First-principles data

Within r²SCAN, RbCuMgS2 [Cmme] is found to have a bulk modulus B of 26 GPa.